GGA-PBEsol gives zinc-blende MgSe in F-43m (-1.2% biaxial strain in the (111) plane) a static permittivity of 7.1.